First-principles data

formula & symmetry & system & method & remark & result \\
\hline
Ag2B2SeS3 & C2 & S vacancy, site 4c at 0.26 0.22 0.35, in the growth that favours it most & r²SCAN with HSE06 band edges & - & formation energy with Fermi level in mid gap 1.58 eV \\
alpha-gallium mononitride & - & boron–lithium defect pair (B_{Ga}–Li_{Ga}) & HSE06 & the host may rearrange around B_Ga–Li_Ga(+2); shallow levels aren't counted & highest stable charge 2 e \\
As1 Ru1 V1 & F-43m & (311) slab, terminated by Ru over As, from the bulk band edges & r2SCAN & - & electron affinity 3.9 eV \\
ordered GeSe0.875S0.125 & P-1 & arsenic atom occupying a germanium lattice site (As_{Ge}), Wyckoff position 2i (0.35, 0.46, 0.12) & HSE06 & - & transition level above valence band (+1/-1) 0.92 eV; transition level below conduction band (+1/-1) 0.51 eV \\
CaTi2O5 & Pbam & (111) surface, ending in Ca over 2 O & r2SCAN & - & surface energy 1.1 J/m² \\
BeAs2 & C2/c & Te on As's site, site 8f at 0.24 0.31 0.25, in the growth that favours it most & r²SCAN with HSE06 band edges & - & formation energy with Fermi level at valence band top (charge +1) 0.56 eV; formation energy with Fermi level at valence band top (charge 0) 1.55 eV \\
LiPrO2 & P21/c & Mg on Li's site, in the growth that favours it most & r²SCAN with HSE06 band edges & - & formation energy with Fermi level in mid gap -0.59 eV \\
PuPd2Si2 & I4/mmm & (101) surface, ending in half a plane of Pu over Pd & r2SCAN & - & outer atoms move out from slab middle (Pu) -0.21 Å \\
ordered Cd0.5Zn0.5Te & P-4m2 & (112) slab, terminated by Te over CdZn & r²SCAN+rVV10 & - & outer atoms move out from slab middle (Te) 0.24 Å \\
Ag2 Cd1 S4 Si1 & Pmn21 & cadmium on the silver site (Cd_{Ag}) & r²SCAN with HSE06 band edges & - & transition level above valence band (+1/0) 2.16 eV; transition level below conduction band (+1/0) 0.04 eV \\
NbS3 & P21/c & F on S's site, site 4e at 0.13 0.07 0.92 & r²SCAN+rVV10 with HSE06 band edges & further charges may be stable & emission width at 300 K (hole capture at charge -1) 0.28 eV \\
TiGeO4 & Cmmm & (100) surface, ending in O over TiGeO2 & r2SCAN & - & tensile surface stress averaged over directions 1.1 N/m \\
Pb0.938Fe0.062S & Fm-3m & random mixed crystal & r²SCAN+rVV10 & - & energy of formation -0.6 eV per atom \\
filled skutterudite CeFe4P12 & - & phosphorus vacancy (V_{P}) & r²SCAN with HSE06 band edges & - & transition level above valence band (+2/+1) 0.40 eV; transition level below conduction band (+2/+1) 0.75 eV \\
rhombohedral perovskite lanthanum aluminium oxide & - & magnesium atom occupying an aluminum lattice site (Mg_{Al}), in the growth limit that most favours this defect & r²SCAN with HSE06 band edges & further charges may be stable & formation energy with Fermi level at valence band top (charge -1) 2.15 eV \\
(Gd0.75Bi0.25)2Sn2O7 & Fd-3m & random mixed crystal & r2SCAN & The cell didn't keep the structure that is given, since the atoms of one kind of site moved 0.09 Å together, so its values are those of a distorted form & volume 13 Å³ per atom \\
Cu2 Ga5 Sr1 & Immm & (011) slab, terminated by a half layer of Sr over Ga & r2SCAN & - & work function 2.8 eV \\
C12H24Br2FeN24O6 & P-1 & (1-10) surface, ending in O (out of NO2) over H (out of 3 H), H, H (out of 3 H), Br (out of BrO), O (out of BrO), 2 H (out of 3 H), 2 H (out of 3 H), H, NO (out of NO2) and C2N, from the bulk band edges & r²SCAN+rVV10 & - & ionization potential 5.1 eV \\
β-iron disilicide & - & silicon vacancy (V_{Si}), 16g site at (0.13, 0.23, 0.45), under growth conditions most favorable to the defect & r²SCAN with HSE06 band edges & further charges may be stable & formation energy with Fermi level at valence band top (charge 0) 2.81 eV; formation energy with Fermi level at valence band top (charge -1) 3.07 eV; formation energy with Fermi level at valence band top (charge -2) 3.76 eV; formation energy with Fermi level at valence band top (charge -3) 4.67 eV; formation energy with Fermi level at valence band top (charge -4) 5.60 eV \\
alpha-quartz SiO2 & P3221 & Sn on Si's site & r2SCAN & - & transition level above valence band (0/-1) 5.22 eV \\
Hf2 Mo1 O6 & P-1 & (01-1) slab, terminated by O over O and Hf2MoO2 & r²SCAN+U & - & calculated gap at face 0.72 eV \\
Al1 Bi1 Ni2 Ti2 & I-42d & nickel vacancy (V_{Ni}) & r²SCAN with HSE06 band edges & - & unpaired electrons (charge +1) 1; unpaired electrons (charge 0) 0.00 \\
N5 Si3 Y1 & P212121 & nitrogen vacancy (V_{N}), Wyckoff 4a (0.18, 0.7, 0.7), at the chemical potential limit that most favors the defect & r²SCAN with HSE06 band edges & further charges may be stable & formation energy with Fermi level at valence band top (charge +3) -3.76 eV; formation energy with Fermi level at valence band top (charge +2) -2.09 eV; formation energy with Fermi level at valence band top (charge +1) -1.32 eV; formation energy with Fermi level at valence band top (charge 0) 2.35 eV; formation energy with Fermi level at valence band top (charge -1) 5.93 eV; formation energy with Fermi level at valence band top (charge -2) 10.77 eV \\
rock-salt CaSe & Fm-3m & Na on Ca's site & HSE06 & further charges may be stable & transition level above valence band (0/-1) 0.08 eV; transition level below conduction band (0/-1) 2.89 eV \\
CoSb2O4 & P42/m & (210) surface, ending in 2 O (out of SbO2) over Sb (out of SbO2), Sb (out of SbO2), O, O (out of SbO2) and 2 Co, from the bulk band edges & r²SCAN+U & - & electron affinity 3.9 eV \\
Ag2 Ge1 S2 Te1 & Imm2 & sulfur vacancy (V_{S}), in the growth limit that most favours this defect & r²SCAN+rVV10 with HSE06 band edges & further charges may be stable & formation energy with Fermi level in mid gap 1.01 eV \\
Ba2 Se4 Si1 & P21/m & bromine atom occupying a selenium lattice site (Br_{Se}), Wyckoff 2e, x = 0.64, y = 0.25, z = 0.95 & r²SCAN+rVV10 with HSE06 band edges & - & zero phonon line (hole capture at charge 0) 1.88 eV; relaxation energy (hole capture at charge 0) 1.15 eV; mean phonon energy (hole capture at charge 0) 20 meV; lower bound on the Huang Rhys factor (hole capture at charge 0) 57.3; classical barrier to nonradiative capture (hole capture at charge 0) 0.11 eV; emission peak if radiative (hole capture at charge 0) 0.73 eV \\
Pb0.867Cr0.133Te & Fm-3m & random mixed crystal & r²SCAN+rVV10 & - & energy of formation -0.4 eV per atom \\
Ca2 Cr1 N4 Zn1 & Pmn21 & (110) slab, terminated by Zn over N & r2SCAN & - & tensile surface stress averaged over directions 0.2 N/m \\
Cr2 Fe1 Te4 & C2/m & - & r2SCAN & - & states at Fermi level with spin-orbit coupling 0.34 per eV per atom \\
baddeleyite-type hafnium(IV) oxide & - & fluorine–tin defect pair (F_{O}–Sn_{Hf}) & r2SCAN & - & lowest energy found relative to the nearest pair (charge +1, 3.57 Å apart) 0.09 eV; lowest energy found relative to the nearest pair (charge +1, 3.73 Å apart) 0.09 eV; lowest energy found relative to the nearest pair (charge +1, 3.92 Å apart) 0.09 eV; lowest energy found relative to the nearest pair (charge +1, 4.28 Å apart) 0.06 eV; lowest energy found relative to the nearest pair (charge +1, 4.52 Å apart) 0.08 eV; lowest energy found relative to the nearest pair (charge +1, 4.77 Å apart) 0.08 eV \\
Ni2RhS4 & Imma & (101) surface, ending in half a plane of Ni over Ni and 3 S & r2SCAN & - & outer atoms move out from slab middle (Ni) -0.29 Å \\